Computed values

ordered W0.5Mo0.5Co3 (space group P-6m2, no. 187) (ε_[0001] = -2%, uniaxial) was studied in DFT (PBE), where its mean lateral strain ε_lat equals 0.502 %.
Mn6GaSn (space group P-6m2, no. 187) (ε_[0001] = +0.8%, uniaxial) was studied in DFT (PBEsol), where its mean lateral strain ε_lat equals -0.144 %.
Mg4GeSiO8 (space group P3m1, no. 156) (ε_[0001] = +0.8%, uniaxial) was studied in DFT (r2SCAN), where its mean lateral strain ε_lat equals -0.191 %.
Pb2RuTaO6 (space group P4/mmm) (+2% uniaxial strain along [001]) was studied in DFT (PBEsol), where its mean lateral strain ε_lat equals -0.394 %.
2H-WSe2 (space group P6_3/mmc, no. 194) (ε_[0001] = -1.2%, uniaxial) was studied in PBE+D3(BJ), where its mean lateral strain ε_lat equals 0.075 %.
Within DFT (PBEsol), Zr3Mn8Si (space group P3m1) (+1.2% uniaxial strain along [0001]) is found to have a mean lateral strain ε_lat of -0.401 %.
Within DFT (r2SCAN), ordered Hf0.375Zr0.625N (space group P-6m2, no. 187) (ε_[0001] = -0.75%, uniaxial) is found to have a mean lateral strain ε_lat of 0.134 %.
MgCu2SnTe4 (space group I-4, no. 82) (ε_[001] = -0.5%, uniaxial) was studied in DFT (PBEsol), where its mean lateral strain ε_lat equals 0.197 %.
Within DFT (PBEsol), ordered In0.5Ga0.5N (space group P-4m2, no. 115) (ε_[110] = +1%, uniaxial) is found to have a mean lateral strain ε_lat of -0.376 %.
Within DFT-LDA, 24R-SiC (space group R3m, no. 160) (ε_[0001] = +0.75%, uniaxial) is found to have a mean lateral strain ε_lat of -0.069 %.
MgCo6P4 (space group P-6m2, no. 187) (ε_[0001] = -1%, uniaxial) was studied in DFT (r2SCAN), where its mean lateral strain ε_lat equals 0.314 %.
BaSrZr2O6 (space group P4/mmm) (+1.6% uniaxial strain along [001]) was studied in DFT (r2SCAN), where its mean lateral strain ε_lat equals -0.308 %.
γ-InSe (space group R3m, no. 160) (ε_[11-20] = +1.5%, uniaxial) was studied in PBE+D3(BJ), where its mean lateral strain ε_lat equals -0.429 %.
PbSi7C8 (space group P3m1, no. 156) (ε_[0001] = +0.75%, uniaxial) was studied in DFT-LDA, where its mean lateral strain ε_lat equals -0.082 %.
Within PBE+D3(BJ), NbSSe (space group P-6m2, no. 187) (ε_[1-100] = +1%, uniaxial) is found to have a mean lateral strain ε_lat of -0.230 %.
Within DFT (PBEsol), Ba2VNbO6 (space group P4/mmm, no. 123) (ε_[001] = -0.75%, uniaxial) is found to have a mean lateral strain ε_lat of 0.165 %.
Within DFT (r2SCAN), Si6GeC5 (space group P31m) (+1.5% uniaxial strain along [11-20]) is found to have a mean lateral strain ε_lat of -0.201 %.
Within DFT (PBEsol), SnSi5C6 (space group P3m1, no. 156) (ε_[0001] = -1.5%, uniaxial) is found to have a mean lateral strain ε_lat of 0.191 %.
Within DFT (PBE), CuNbO3 (space group R-3c, no. 167) (ε_[11-20] = -2%, uniaxial) is found to have a mean lateral strain ε_lat of 0.829 %.
ordered AlP0.5As0.5 (space group R3m, no. 160) (ε_[0001] = -3%, uniaxial) was studied in DFT (PBEsol), where its mean lateral strain ε_lat equals 0.683 %.
Within DFT (PBEsol), ZrVN2 (space group P4/mmm, no. 123) (ε_[110] = +2.25%, uniaxial) is found to have a mean lateral strain ε_lat of -0.347 %.
Ta3Nb3Ge2 (space group R32) (+1.5% uniaxial strain along [0001]) was studied in DFT (PBEsol), where its mean lateral strain ε_lat equals -0.529 %.
Within DFT (r2SCAN), wurtzite AlSb (space group P6_3mc, no. 186) (ε_[0001] = -1.5%, uniaxial) is found to have a mean lateral strain ε_lat of 0.287 %.
Within DFT (PBEsol), geikielite (MgTiO3) (space group R-3) (-1% uniaxial strain along [11-20]) is found to have a mean lateral strain ε_lat of 0.311 %.
ordered Mg0.25Zn0.75O (space group P3m1, no. 156) (ε_[1-100] = -0.8%, uniaxial) was studied in DFT-LDA, where its mean lateral strain ε_lat equals 0.297 %.
Within DFT (PBE), NaPt3Al (space group P6/mmm, no. 191) (ε_[0001] = -2%, uniaxial) is found to have a mean lateral strain ε_lat of 0.551 %.
ordered AlAs0.8Sb0.2 (space group R3m, no. 160) (ε_[0001] = +1.6%, uniaxial) was studied in DFT (PBEsol), where its mean lateral strain ε_lat equals -0.334 %.
Within DFT (PBEsol), Ca4Bi2O (space group I4/mmm) (-3% uniaxial strain along [001]) is found to have a mean lateral strain ε_lat of 0.673 %.
ordered Nb0.8Ta0.2N (space group P-6m2, no. 187) (ε_[0001] = -1%, uniaxial) was studied in DFT (PBEsol), where its mean lateral strain ε_lat equals 0.184 %.
Within DFT (PBE), CoFe (space group P-6m2, no. 187) (ε_[0001] = -1%, uniaxial) (remark: doubtful) is found to have a mean lateral strain ε_lat of 0.231 %.
Within DFT (PBEsol), ordered In0.5Al0.5P (space group P3m1, no. 156) (ε_[1-100] = +2%, uniaxial) is found to have a mean lateral strain ε_lat of -0.534 %.
Al3P2As (space group P3m1) (-2.4% uniaxial strain along [0001]) was studied in DFT (PBE), where its mean lateral strain ε_lat equals 0.508 %.